Computed values

V4InC2Sb [P-6m2], Zn substituting for In, 1 in 4 by PBEsol → mean density of states in a window of roughly ±0.4 eV centred on EF 0.767 states/eV per atom
CuLaSTe [P21/c] by DD-r²SCANH → calculated band-gap energy 1.15 eV
niobium diselenide [P63/mmc], Sc substitutional on Nb (Sc_Nb) (site 2 of 2), 1 in every 12 substituted by r²SCAN+D3(BJ) → mean density of states in a window of roughly ±0.4 eV centred on EF 0.570 states/eV per atom
CuHg2GaS4 (copper mercury gallium sulfide) [I-42m] by r²SCANh → calculated band-gap energy 0.88 eV
intermetallic Ca2NiCu [R3m], (11-20) slab, d_slab = 4.0 Å by HSE06 (remark: doubtful: it includes the strain energy of another functional's geometry) → surface energy γ 0.75 J/m^2
Lu8O8H3F5 [R3m] by r²SCAN → V/N 12.2 Å^3/atom
intermetallic CaNbRh [P4/nmm] by PBEsol → mean density of states in a window of roughly ±0.4 eV centred on EF 0.741 states/eV per atom
intermetallic MoRu2Ni [P4/mmm], Zn substitutional on Ni (Zn_Ni), 1 in every 8 substituted by HISS → mean density of states in a window of roughly ±0.4 eV centred on EF 0.444 states/eV per atom
wolframite indium niobate, Pt substitutional on In (Pt_In), 1 in every 8 substituted by LDA → calculated HOMO-LUMO energy gap ΔEHL 0.306 eV
KPbBi [P63mc] by PET-OMAD-S (machine-learned potential) → incompressibility 18 GPa
Y2IrPd3Ga4 [P-4m2], Al substituting for Ga (site 2 of 3), 1 in 12 by BLYP (remark: doubtful: it includes the strain energy of another functional's geometry) → ΔE_sub -0.58 eV
Rb2CuTaSe4 (rubidium copper tantalum selenide) [P-1], Cd substitutional on Cu (Cd_Cu), 1 in every 4 substituted by r²SCAN → calculated largest Eg near the Fermi energy 1.818 eV, calculated HOMO-LUMO energy gap ΔEHL 0.103 eV
BaLa3, (11-20) film, about 11 Å thick by r²SCAN → mean density of states in a window of roughly ±0.2 eV centred on EF 1.593 states/eV per atom
intermetallic Au8Ag3Ga2 [Cmmm] by HSE06 → mean density of states in a window of roughly ±0.4 eV centred on EF 0.265 states/eV per atom
ScAsTe [P4/nmm], neutral Sc interstitial (Sc_i), supercell of 24 atoms by r²SCAN → mean density of states in a window of roughly ±0.4 eV centred on EF 0.154 states/eV per atom
Pt2AgSe4 [I41/amd] by GFN1-xTB (tight binding) → mean density of states in a window of roughly ±0.4 eV centred on EF 0.491 states/eV per atom
Mg3RhAl3Si2 (magnesium rhodium aluminum silicide) [P31m], neutral Si-site vacancy (V_Si), supercell of 54 atoms by BEEF-vdW (remark: doubtful) → mean density of states in a window of roughly ±0.4 eV centred on EF 0.302 states/eV per atom
Mn3Ba2As2O2 [I4/mmm], (100) slab, d_slab = 7.8 Å by TM (remark: not the ground state) → magnetic moment 1.04 μB per atom
Ti2Ge [P4/nmm], neutral H interstitial, 24-atom cell, Ti-rich by r²SCAN → formation energy -0.67 eV
intermetallic FrTl2In [P21/m], neutral Tl-site vacancy (V_Tl) (site 2 of 2), supercell of 32 atoms by PBEsol → avg. 1NN radial relaxation around the defect (+ outward, − inward) -0.254 Å, largest host-atom relaxation distance 1.362 Å
intermetallic IrPt3Ni3 [R-3] by PET-OMat-S (machine-learned potential) → enthalpy of formation -0.02 eV/atom
infinite-layer CuCaO2, Cd substitutional on Cu (Cd_Cu), 1 in every 8 substituted by HSE06 → mean density of states in a window of roughly ±0.4 eV centred on EF 0.120 states/eV per atom
ordered Sc0.625In0.375N [P4mm], S substitutional on N (S_N) (site 8 of 8), with 3.12% sulfur by HSE06 (remark: doubtful) → net spin magnetisation per cell 0.000 μ_B, highest spin magnetic moment among all atomic sites 0.000 μ_B
MgIrAgIn [F-43m], Cu substituting for Ag, 1 in 8 by r²SCAN+SOC → mean density of states in a window of roughly ±0.4 eV centred on EF 0.392 states/eV per atom
KCdFCl2 [P21/m] by HSE06+BSE → EB of the lowest-lying direct exciton 1.204 eV, optical gap (lowest bright exciton) 4.582 eV, real part of the complex refractive index at 589 nm with excitonic effects 1.749
HfPd2In [P4/mmm], neutral Pd vacancy, 32-atom cell, from the pure elements by MACE-MPA-0 (machine-learned potential) → formation energy 1.76 eV
Cs2TcCl4I2 [I4/mmm], neutral Cs vacancy, 36-atom cell, from the pure elements by r²SCAN → formation energy 4.25 eV
fluorite-type PtSn2 [Fm-3m], (110) surface, 11.4 Å film by HSE12s+SOC → calculated band-gap energy 0.00 eV
MoSi2-type AlAu2 by PBEsol → mean density of states in a window of roughly ±0.4 eV centred on EF 0.234 states/eV per atom
Lu2TiO5 (lutetium titanium oxide) [Cmcm] by HSE06 → enthalpy of formation -3.50 eV/atom
Co4P4TeSe3 [Pc] by SevenNet-0 (machine-learned potential) → V/N 15.3 Å^3/atom
HfPdCuSi2 (hafnium palladium copper silicide) [I-4m2], (100) slab, d_slab = 5.6 Å by r²SCAN → mean nearest-neighbour distance 2.419 Å, geometric slab thickness excluding atomic radii 4.144 Å, closest atom–atom distance 2.260 Å